1. an extra Mg atom in amorphous CaMgSi2O6, Fermi level at mid-gap: r2SCAN (remark: not checked against measurements; a learned potential made the glass) most stable charge state 2 e